Computed values

We ran PBE on a substitutional N impurity at the O site (3-fold site) in monoclinic sodium bismuth titanate (C2/m, No. 12) (1 of 18 replaced) and found that its substitution energy is 5.04 eV.
When zircon terbium vanadate is calculated with MS2, the theoretical band gap is 0.00 eV.
When a neutral Hf vacancy defect (8-fold site) in tetragonal TiHf₃O₈ (I4̄2m, No. 121) (simulation box of 24 atoms) is calculated with PBEsol, the largest spin moment on one atom is 0.425 μB.
When orthorhombic NbTa₂TiO₈(010) surface (Imm2, No. 44) (film thickness 3.4 Å) is calculated with r2SCAN, the density of states within about 0.2 eV of the Fermi level is 0.364 states/eV per atom and the spin polarisation near the Fermi level is 60.77 %.
We ran PBEsol on neutral antisite In on the Ga sublattice in rhombohedral Al₂GaInO₆ (R3, No. 146) (40-atom cell, μi = μi(pure element)) and found that its formation energy is 0.98 eV.
When a substitutional C impurity at the N site in anti-NiAs-type niobium nitride (1 of 18 replaced) is calculated with MACE-MPA-0 (machine-learned potential), the substitution energy is 1.66 eV.
When a neutral Sc vacancy defect (site 1 of 2) in monoclinic AlSc₄N₅ (C2/m, No. 12) (30-atom cell, μi = μi(pure element)) is calculated with LDA (remark: doubtful: it includes the strain energy of another functional's geometry), the formation energy is 9.89 eV.
We ran PBE on the (100) surface of MnP-type NiSi (Pnma) (10.3 Å film) and found that its work function is 4.82 eV. As measured, NiSi (Pnma) has a work function of 4.84 eV (approximate value).
When the (100) surface of YAgTe2 (P-421m) (13.8 Å film) is calculated with PBEsol, the mean distance to the nearest neighbour is 2.821 Å, the distance between the film's outermost nuclei is 13.91 Å and the shortest distance between two atoms is 2.688 Å.
We ran MS2 on the (11-20) surface of AlB2-type ScB2 (P6/mmm) (7.8 Å film) and found that its density of states within about 0.2 eV of the Fermi level is 0.349 states/eV per atom.
We ran PBEsol on tetragonal SnSiO₄ (I4₁/amd, No. 141) and found that its volume is 10.7 Å³/atom.
When hexagonal CuNi (P6̄m2, No. 187) is calculated with PBE (remark: doubtful), the density of states within about 0.2 eV of the Fermi level is 0.816 states/eV per atom and the largest spin moment on one atom is 0.000 μB.
When monoclinic Fe₅Mn(100) surface (C2/m, No. 12) (film thickness 13.6 Å) is calculated with PBEsol, the work function is 4.37 eV.
We ran SevenNet-l3i5+D3(BJ) (machine-learned potential) on a substitutional Bi impurity at the Se site in rhombohedral Sn₂S₃Se (R3̄m, No. 166) (1 of 4 replaced) and found that its substitution energy is 1.21 eV.
We ran rev-vdW-DF2 on TiSn3S8 (R-3m) and found that its theoretical widest gap near the Fermi level is 0.450 eV and its theoretical gap between filled and empty levels is 0.450 eV.
We ran PET-OMat-S (machine-learned potential) on rhombohedral SnCdSb₂ (R3m, No. 160) and found that its formation energy is 0.01 eV/atom.
When chalcopyrite cadmium tin arsenide(110) surface (I4̄2d, No. 122) (film thickness 4.3 Å) is calculated with PBEsol, the mean distance to the nearest neighbour is 2.560 Å, the distance between the film's outermost nuclei is 3.122 Å and the shortest distance between two atoms is 2.546 Å.
We ran PBE on tetragonal NiPtFeMn (P4mm, No. 99) and found that its density of states within about 0.2 eV of the Fermi level is 0.650 states/eV per atom, its mean Fermi velocity is 4.014 10⁵ m/s, its spin polarisation near the Fermi level is -44.26 % and its largest spin moment on one atom is 3.741 μB.
We ran LAK on orthorhombic Sb₄Se₅S (Pmn2₁, No. 31) and found that its theoretical smallest direct gap is 1.178 eV.
When ZrTiSe2Te2 (Pm) is calculated with PBE+D3(BJ), the density of states within about 0.4 eV of the Fermi level is 0.372 states/eV per atom.
When a sheet of SnPtSe4 (C2/m) (1 layer) is calculated with r²SCAN+D3(BJ)-ATM, the ionization potential is 5.75 eV.
We ran PBE on B20 RuGe(001) surface (film thickness 9.8 Å) and found that its mean distance to the nearest neighbour is 2.479 Å, its distance between the film's outermost nuclei is 8.165 Å and its shortest distance between two atoms is 2.457 Å.
We ran PBE+D3(BJ) on trigonal PtAsBr (P3m1, No. 156) and found that its elastic constant C44 is 16.46 GPa.
When the (11-20) surface of α-Zr (P63/mmc) (4.8 Å film) is calculated with r²SCAN+rVV10 (remark: doubtful: it includes the strain energy of another functional's geometry), the surface energy is 1.93 J/m2. In the lab, Zr (α (hcp), P63/mmc) shows a mean surface energy of 1.9 J/m².